DFT results

At the PBEsol level, neutral interstitial gold (Au_i) in Au2 Ba1 Mg2 [I4/mmm] (25 atoms per supercell) shows a density of states N(E) averaged over approximately EF ± 0.4 eV of 0.508 states/eV per atom.
According to r2SCAN, the (001) surface of Sr2Pd [Pnma] (19.3 Å film) has a density of states N(E) averaged over approximately EF ± 0.4 eV of 0.540 states/eV per atom.